{"formula": "electron-impact ion-pair formation from gas-phase SbH2Br giving SbH2⁺ and Br⁻", "xc": "B2GP-PLYP-D3(BJ)//ωB97X-D3(BJ)", "remark": "not checked against measurements", "thermodynamic energy threshold E_thr at 0 K [eV]": 8.04}
{"formula": "gas-phase dissociative electron attachment e⁻ + ZnEt(OtBu) → ZnEt + OtBu⁻", "xc": "r2SCAN-D4//ωB97X-D3(BJ)", "remark": "not checked against measurements", "thermodynamic energy threshold E_thr at 0 K [eV]": 1.91}
{"formula": "electron-impact ion-pair formation from gas-phase GaCl2(PH3) giving GaCl(PH3)⁺ and Cl⁻", "xc": "B2GP-PLYP-D3(BJ)//ωB97X-D3(BJ)", "remark": "not checked against measurements", "thermodynamic energy threshold E_thr at 0 K [eV]": 7.04}
{"formula": "gas-phase dissociative ionization e⁻ + SnCl4(NHMe2) → SnCl3(NHMe2) + Cl⁺ + 2 e⁻", "xc": "PBE0-D3(BJ)//ωB97X-D3(BJ)", "remark": "not checked against measurements", "thermodynamic energy threshold E_thr at 0 K [eV]": 16.26}
{"formula": "the gas-phase ion-pair formation e⁻ + MnI(CO) → MnI⁻ + CO⁺ + e⁻", "xc": "PBE0-D3(BJ)//ωB97X-D3(BJ)", "remark": "not checked against measurements", "thermodynamic energy threshold E_thr at 0 K [eV]": 13.36}
{"formula": "gas-phase ion-pair formation e⁻ + TaCl3(OtBu) → TaCl3⁻ + OtBu⁺ (rearranged) + e⁻", "xc": "r2SCAN-D4//ωB97X-D3(BJ)", "remark": "not checked against measurements; a ground state's spin is unsure", "thermodynamic energy threshold E_thr at 0 K [eV]": 9.28}
{"formula": "fragmentation of gaseous Ag(N2) into Ag⁻ and N2 upon electron attachment", "xc": "CCSD(T)//ωB97X-D3(BJ)", "remark": "not checked against measurements", "thermodynamic energy threshold E_thr at 0 K [eV]": -1.27}
{"formula": "electron-impact ion-pair formation from gas-phase SiF2(NH2)2 giving SiF(NH2)2⁺ and F⁻", "xc": "B2GP-PLYP-D3(BJ)//ωB97X-D3(BJ)", "remark": "not checked against measurements", "thermodynamic energy threshold E_thr at 0 K [eV]": 9.95}
{"formula": "the gas-phase dissociative electron attachment e⁻ + SiMe3(NHMe) → SiMe3⁻ + NHMe", "xc": "B2GP-PLYP-D3(BJ)//ωB97X-D3(BJ)", "remark": "not checked against measurements", "thermodynamic energy threshold E_thr at 0 K [eV]": 3.53}
{"formula": "gas-phase dissociative electron attachment e⁻ + GaMe2(CH2Ph) → GaMe(CH2Ph) + CH3⁻", "xc": "PBE0-D3(BJ)//ωB97X-D3(BJ)", "remark": "not checked against measurements", "thermodynamic energy threshold E_thr at 0 K [eV]": 3.15}
{"formula": "the gas-phase dissociative electron attachment e⁻ + Si(CF3)Cl3 → SiCl3⁻ + CF3", "xc": "r2SCAN-D4//ωB97X-D3(BJ)", "remark": "not checked against measurements", "thermodynamic energy threshold E_thr at 0 K [eV]": 0.60}
{"formula": "electron-impact ion-pair formation from gas-phase PtF2 giving PtF⁺ and F⁻", "xc": "r2SCAN-D4//ωB97X-D3(BJ)", "remark": "not checked against measurements; a ground state's spin is unsure", "thermodynamic energy threshold E_thr at 0 K [eV]": 11.60}
{"formula": "gas-phase dissociative electron attachment e⁻ + GaMe2(SiH3) → GaMe2 + SiH3⁻", "xc": "ωB97M-V//ωB97X-D3(BJ)", "remark": "not checked against measurements", "thermodynamic energy threshold E_thr at 0 K [eV]": 1.52}
{"formula": "fragmentation of a free P(NH2) molecule into P⁺ + NH2⁻ by inelastic electron scattering", "xc": "CCSD(T)//ωB97X-D3(BJ)", "remark": "not checked against measurements; a ground state's spin is unsure", "thermodynamic energy threshold E_thr at 0 K [eV]": 12.76}
{"formula": "electron-induced heterolysis NbO(NH2) → NbO⁺ + NH2⁻ in the gas phase", "xc": "ωB97M-V//ωB97X-D3(BJ)", "remark": "not checked against measurements", "thermodynamic energy threshold E_thr at 0 K [eV]": 9.97}
{"formula": "electron-attachment-induced fragmentation of vapor-phase GeF2(OH) into GeF(OH)⁻ and neutral F", "xc": "PBE0-D3(BJ)//ωB97X-D3(BJ)", "remark": "not checked against measurements", "thermodynamic energy threshold E_thr at 0 K [eV]": 2.48}
{"formula": "gas-phase dissociative ionization e⁻ + ZrCpF2 → ZrCpF⁺ + F + 2 e⁻", "xc": "ωB97M-V//ωB97X-D3(BJ)", "remark": "not checked against measurements", "thermodynamic energy threshold E_thr at 0 K [eV]": 12.69}
{"formula": "electron-attachment-induced fragmentation of vapor-phase AsCl2 into AsCl⁻ and neutral Cl", "xc": "ωB97M-V//ωB97X-D3(BJ)", "remark": "not checked against measurements", "thermodynamic energy threshold E_thr at 0 K [eV]": 1.86}
{"formula": "reaction SO2F(g) + e⁻ → SO2⁺(g) + F(g) + 2e⁻", "xc": "r2SCAN-D4//ωB97X-D3(BJ)", "remark": "not checked against measurements", "thermodynamic energy threshold E_thr at 0 K [eV]": 14.18}
{"formula": "gas-phase dissociative electron attachment e⁻ + HfCpH2 → HfCpH⁻ + H", "xc": "PBE0-D3(BJ)//ωB97X-D3(BJ)", "remark": "not checked against measurements", "thermodynamic energy threshold E_thr at 0 K [eV]": 2.70}
{"formula": "the gas-phase dissociative ionization e⁻ + InH(OMe)2 → InH(OMe)⁺ + OCH3 + 2 e⁻", "xc": "B2GP-PLYP-D3(BJ)//ωB97X-D3(BJ)", "remark": "not checked against measurements", "thermodynamic energy threshold E_thr at 0 K [eV]": 10.08}
{"formula": "gas-phase dissociative ionization e⁻ + MnCp → Mn + Cp⁺ + 2 e⁻", "xc": "r2SCAN-D4//ωB97X-D3(BJ)", "remark": "not checked against measurements", "thermodynamic energy threshold E_thr at 0 K [eV]": 11.07}
{"formula": "reaction CH2I2(g) + e⁻ → CHI2⁺(g) + H(g) + 2e⁻", "xc": "B2GP-PLYP-D3(BJ)//ωB97X-D3(BJ)", "remark": "this method's mean absolute error is over its lab check's limit", "thermodynamic energy threshold E_thr at 0 K [eV]": 11.70}
{"formula": "dissociative ionization of gaseous WH2Cl into WHCl + H⁺ + 2 e⁻ by electron impact", "xc": "PBE0-D3(BJ)//ωB97X-D3(BJ)", "remark": "not checked against measurements", "thermodynamic energy threshold E_thr at 0 K [eV]": 16.50}